DFT results

Formula	Case	Functional	Remark	Result
(2×1)-reconstructed silicon (100) surface with one fluorine atom bonded to each dimer atom	one impact of a neutral 50 eV Ar atom, incident at 75° from the normal, on a line that passes 0.63 Å from F 1.5 Å above the top and 1.83 Å from F 1.5 Å above the top, slab at 0 K	r²SCAN	not checked against measurements; an atom too slow to escape was removed all the same; one trajectory, not a mean	permanent energy change of the relaxed substrate and any sputtered or scattered species at rest, referenced to the unbombarded substrate and free projectile 8.85 eV
reaction Al(iPr-amd)(C2H5)2* → Al(iPr-amd)(C2H5)* + C2H5* on Al/Cu-terminated θ-CuAl2(101)	iPr-amd: N,N'-diisopropylacetamidinate	harmonic transition-state theory on r2SCAN+rVV10//rev-vdW-DF2	the same calculation in rev-vdW-DF2 missed its lab check on barriers	log10 of the forward rate constant in s⁻¹ at 200 °C 10.6; log10 of the forward rate constant in s⁻¹ at 300 °C 10.9; log10 of the forward rate constant in s⁻¹ at 400 °C 11.2; log10 of the reverse rate constant in s⁻¹ at 300 °C, per site at unit coverages 1.9; log10 of the reactive uptake coefficient per gas-surface collision at T = 300 °C -0.2
SiO$_{2}$ (amorphous, 4.1 surface OH per nm²)	Ru atom (bonded to 2 O of the surface) of the adsorbed product of the step O-H* + O-Ru(C5H5)* → (O)2Ru* + CpH (earlier: RuCp2 binds at O-H and loses Cp as CpH), coverage 0.69 per nm²	r2SCAN on r2SCAN+rVV10 geometries	one small patch, and a learned potential made the glass; the surface is metastable, as it has a lower form; the product may have lower forms	Q$_{Bader}$ of Ru (ground state) 1.13 e; ground-state local spin moment of Ru 3.23 μ_B
dissociation of adsorbed SiCl$_{2}$ to adsorbed SiCl and Cl on Sc/Si-terminated ScSi(010) (unit cell with c < a < b)	-	harmonic transition-state theory on r2SCAN+rVV10//rev-vdW-DF2	the same calculation in rev-vdW-DF2 missed its lab check on barriers; the saddle is mainly another motion than the bond's breaking	log10 of the forward rate constant in s⁻¹ at 200 °C 12.4; log10 of the forward rate constant in s⁻¹ at 300 °C 12.4; log10 of the forward rate constant in s⁻¹ at 400 °C 12.4
substitutional C on an O site near the amorphous HfO$_{2}$/amorphous InGaZnO$_{4}$ interface	3.7 Å into the amorphous InGaZnO4 from interface 2	TASK	one site in one model; one charge is only metastable; the glass itself may hold the carrier; includes a wider rearrangement of the stack; an unsure charge correction; the same calculation in HSE06 missed its lab check	+6/+5 trap level above the valence band edge of amorphous InGaZnO$_{4}$ 3.18 eV
the aqueous oxidation of the Ge-Si bond of Ge(SiH3)(OH)2-SiH3 (a cluster model of SiGe) by H2O2	no further explicit waters, etchant at 1 mol/L, multistep oxidation	r2SCAN-D4/SMD//B3LYP-D4	this method missed its lab check	G(reactant complex) − G(separated reactants) at 25 °C 16.6 kJ mol⁻¹; ΔG$_{TS1}$ referenced to the separate reactants (Ge–O bond making and H transfer, T = 25 °C) 101.2 kJ mol⁻¹; G(first intermediate, adduct) − G(separated reactants) at 25 °C 79.2 kJ mol⁻¹; Gibbs energy of the second transition state relative to the separated reactants (Si-O forms and Ge-O breaks, 25 °C) 102.2 kJ/mol; ΔG$_{INT2}$ vs. infinitely separated reactants, intact bond, 25 °C 85.8 kJ mol⁻¹; ΔG(separated reactants → Ge-Si cleavage TS3) at 25 °C 93.3 kJ mol⁻¹
MoO$_{2}$(CH$_{3}$)Br···In(CH$_{3}$)$_{2}$Br product complex formed by gas-phase ligand exchange between MoO$_{2}$Br$_{2}$ and In(CH$_{3}$)$_{3}$	singlet	PBE0-D3(BJ)//ωB97X-D3(BJ)	not checked against measurements	enthalpy minus the summed enthalpies of the isolated reactants, all at 298 K -113.4 kJ mol⁻¹
amorphous Al$_{2}$SiO$_{5}$ network	reaction Al-O + H2 → Al-H + H-O of one molecule with one Al-O bond, at one 1.74 Å bond picked as typical, with the attacked Al bonded to 4 O, and the leaving O to 3 Al at angles of 100° and 129° to the bond	PBE0-D3(BJ) on r2SCAN+rVV10 geometries	barely checked against measurements; a learned potential made the glass; other bonds change too; probably about 0.2 eV too low, to judge by coupled cluster on molecules; the search is unsure in glasses with a metal; the attacked bond doesn't fully break; a higher saddle may lie on the way	E(TS) − E(free molecule) − E(empty glass) 2.45 eV; energy barrier relative to the most stable pre-reaction complex at the bond 1.44 eV